formula  system  functional  remark  ¹⁷O QCC (C_Q) [MHz]
InGaZnO4 in the amorphous state  O atom (bonded to 1 In, 1 Ga and 2 Zn; 3.43 Å from the defect) at an O vacancy (charge 0; the missing O was bonded to 2 Ga and 1 Zn; nearest metals Ga at 2.3 Å, Zn at 2.7 Å, Ga at 3.1 Å, Ga at 3.2 Å and Zn at 3.5 Å)  HSE06 on r2SCAN geometries  such values missed their lab check; a learned potential made the glass; includes a lasting rearrangement of the glass  2.95